First-principles data

Calculations on Al3GaN2AsSb (Pmm2) with PBEsol (remark: doubtful: the cell and its end members may not have kept one structure) yield an energy of mixing from Al4N2AsSb and Ga4N2AsSb in the Pmm2 structure of -74.16 meV/atom.